With r²SCAN+rVV10, we obtain for the As2S5(331) surface (Fdd2) (remark: perhaps lowered by a distortion) a surface energy of 0.33 J/m2.

With r²SCAN+rVV10, we obtain for Cs2ZrSe3 (Cmcm) a shear modulus of 10 GPa and a Young's modulus of 25 GPa.